DFT results

With r²SCAN, we obtain for monoclinic Co₃Na₄O₆ (Cm, monoclinic) a total magnetic moment per atom of 0.54 μ_B/atom.
Calculations on orthorhombic HfSO₅ (Pnma, orthorhombic) with GGA-PBE yield an E_form of -2.26 eV per atom.
With GGA-PBEsol, we obtain for cubic CdMoTa₂ (Fm3̄m, cubic) a total DOS at the Fermi energy of 0.260 states/eV per atom and an average band velocity magnitude at EF of 2.462 10⁵ m/s.
With PBE+U, we obtain for cubic NiTl₃F₆ (Fm3̄m, cubic) a maximum spin magnetic moment on a single atom of 1.770 Bohr magnetons.
Calculations on trigonal TiS₂ (P3̄m1, trigonal) (+1.5% equibiaxial strain in (0001)) with PBE+D3(BJ) yield an a-axis lattice constant of 3.412 angstrom, a c lattice constant of 5.467 angstrom, a density ρ of 3.374 g cm⁻³, a ⟨dNN⟩ of 2.422 angstrom, a minimum first-shell coordination distance d_min of Ti of 2.422 angstrom and a distance from Ti to its farthest first-shell neighbor of 2.422 angstrom. Experiment gives unstrained TiS2 (CdI2 type, P-3m1) a = 3.41 Å. Experiment gives unstrained TiS2 (P-3m1) a density of 3.22 g/cm³ (293 K).
With EAM (force field), we obtain for FePtNi3 (I4mm) a lowest zone-centre optic mode frequency (negative when imaginary) of 96.05 1/cm.
With optB86b-vdW, we obtain for rock-salt LiCl (Fm3̄m, cubic) a computed energy band gap of 6.50 eV. When LiCl (Fm-3m) is measured, the band gap is 9.5 eV (rock-salt, approximate).
Calculations on rhombohedral AlGa₂In₂As₅ (R3m, rhombohedral) (R3m-ordered, unlike-pair fraction 14%) with HSE06 (remark: doubtful: it includes the strain energy of another functional's geometry) yield an E_rel (reference: R3m ordering, 43% unlike pairs) of -0.960 meV atom⁻¹.
With GGA-PBE, we obtain for hexagonal Ni₃Mn₃SbP₂ (P6̄, hexagonal) (biaxially strained by +2.4% in the (0001) plane, cell otherwise fixed) a total magnetic moment per atom of 0.89 μ_B/atom.
With PBE+D3(BJ), we obtain for monoclinic GaIn₃TeSe₃ (Cm, monoclinic) (+2% [001] uniaxial strain) a mean atomic volume of 29.6 Å^3/atom.
With r²SCAN, we obtain for GaAl2BAs4 (Cm) a computed minimum direct band gap of 0.495 eV.
Calculations on Ge with PET-OMAD-S (machine-learned potential) yield an empirical-model Hv of 5.956 GPa, a vL (polycrystal) of 4.681 km/s, a shear sound speed (polycrystalline) of 2.731 km/s and a Debye temperature ΘD from the average sound velocity of 318.0 K. Experiment gives Ge (Fd-3m) a microindentation hardness of 7.644 GPa, a longitudinal speed of sound of 5400 m/s, a transverse speed of sound of 3.1 km/s (293 K) and a Debye temperature of 374 K (diamond, 300 K).
With GW (G₀W₀@PBE), we obtain for orthorhombic AlGaAsP (Pmm2, orthorhombic) (remark: doubtful: the result may have an error that comes from the set-up or the analysis) a computed energy band gap of 1.80 eV.
With GGA-PBE, we obtain for trigonal ordered Mg₀.₅Zn₀.₅Se (P3m1, trigonal) (+0.75% [112̄0] uniaxial strain) a lowest zone-centre optic mode frequency (negative when imaginary) of 52.99 1/cm, an ε∞ (isotropic average) of 5.874 and an isotropically averaged refractive index n(λ → ∞) of 2.424.
Calculations on tetragonal Ni₆FeMn (P4/mmm, tetragonal) (-1.6% equibiaxial strain in (001)) with MEAM (force field) yield a mean atomic volume of 11.1 Å^3/atom.
Calculations on tetragonal AlCuAu₂ (I4̄m2, tetragonal) with PET-MAD-S 1.6 (machine-learned potential) (remark: without LO-TO splitting) yield a highest-frequency Γ mode without LO–TO splitting of 217 1/cm.